Simulation summary

Zr6CCl14 (Cmce) | r²SCAN+rVV10 | formation enthalpy -2.14 eV/atom